ZnO (P6₃mc, #186), B4 structure, biaxial tension with ε_xx = ε_yy and σ_zz = 0, z ⊥ (0001); HSE06 on r²SCAN geometries (remark: not checked against measurements); ideal biaxial strength (estimated at r2SCAN's peak strain): 11.4 GPa
ZrN (Fm3̄m, #225), (110) biaxial tension, equal in-plane strains, zero out-of-plane normal stress; DFT (PBEsol) (remark: not checked against measurements; in r2SCAN an instability sets in before the peak); ideal biaxial strength (first peak of the true stress): 52.1 GPa; engineering biaxial strain at the peak stress: 24 %
InAs (F4̄3m, #216), (111) biaxial tension, equal in-plane strains, zero out-of-plane normal stress; RPBE (remark: not checked against measurements); ideal biaxial strength (first peak of the true stress): 7.46 GPa; engineering biaxial strain at the peak stress: 20 %